Simulation summary

the RbInO (31-1) surface (C2/m) was studied in HSE06, with the vacuum from r2SCAN+rVV10, where its ionisation energy by HSE06 equals 2.86 eV and its electron affinity by HSE06 equals 1.69 eV.